Computed values

| crystal | symmetry | method | remark | result | measured |
|---|---|---|---|---|---|
| IrSb3 (110) (Im-3)/BAs (110) (F-43m) junction | - | r2SCAN+rVV10 | - | shortest distance across 2.13 Å | - |
| film of Ag (111) on rutile-type SnO2 (101) | - | r2SCAN+rVV10 with HSE06 band edges | - | electron barrier -0.125 eV | Ag on SnO2: Schottky barrier for electrons = 0.65 eV (298 K, photoresponse) |
| VTc (110) (Pm-3m)/Ta2Te3 (20-1) (C2/m) junction | - | r2SCAN+rVV10 | - | work of separation 1.69 J/m²; shortest distance across 2.62 Å; contact potential -0.153 eV | - |
| cubic HfTaRe2 | #225 | r2SCAN | - | formation energy -0.44 eV/atom | - |
| P63mc InN(0001)A on P-3m1 HfS2(0001) | - | r2SCAN+rVV10 | - | work of separation 1.22 J/m²; shortest distance across 1.72 Å | - |
| film of NbBO4 (110) (I4_1/amd) on Al2O3 (100) (C2/m) | - | r2SCAN+rVV10 with HSE06 band edges | - | valence offset (film less substrate) -1.09 eV; conduction offset (film less substrate) -3.43 eV | - |
| Ti3B4 (001) (Immm)/Bi2Se3 (0001) (R-3m) junction | - | r2SCAN+rVV10 | this method failed a lab check: work of separation | work of separation 2.18 J/m² | - |
| GdSb (100) (Fm-3m)/4H SiC (0001)A junction | - | r2SCAN+rVV10 | - | shortest distance across 2.33 Å | - |
| Im-3m Ir3Ge7(110) on F-43m CdS(110) | - | r2SCAN+rVV10 | this method failed a lab check: work of separation | work of separation 1.19 J/m² | - |
| 1L SnS contacted by NiAl (110) | - | r2SCAN+rVV10 | - | unrelaxed work of separation 1.07 J/m²; spacing 2.53 Å; work function of the contact 4.89 eV; change of vacuum level on adding the sheet -0.688 eV | - |
| RbTmO2 (10-14) (R-3m)/CaGeN2 (110) (I-42d) junction | - | r2SCAN+rVV10 | - | work of separation 1.49 J/m²; shortest distance across 1.90 Å; interface dipole -1.73 eV | - |
| In2O3 (110) (Ia-3)/BN (110) (F-43m) junction | - | r2SCAN+rVV10 | - | work of separation 2.13 J/m²; shortest distance across 1.48 Å; interface dipole -2.15 eV | - |
| Ga3PO7 (11-20) (R3m)/MgSb2O6 (001) (P4_2/mnm) junction | - | r2SCAN+rVV10 | - | work of separation 2.24 J/m²; shortest distance across 1.84 Å; interface dipole -0.232 eV | - |
| Ba2ZnO3 (001) (C2/c) with a ScAl3 (100) (Pm-3m) overlayer | - | r2SCAN+rVV10 with HSE06 band edges | this method failed a lab check: a barrier's change between two metals on one substrate | electron barrier 1.23 eV; hole barrier 3.24 eV | - |
| HfNBr/In2Se3-tet van der Waals heterostructure | - | r2SCAN+rVV10 with HSE06 band edges | - | electron barrier from the lower sheet into the upper -0.0400 eV | - |
| Bi2Ir2O7 (100) (Fd-3m)/NbB2 (11-20) (P6/mmm) junction | - | r2SCAN+rVV10 | - | work of separation 2.96 J/m²; shortest distance across 1.40 Å; contact potential 0.0258 eV | - |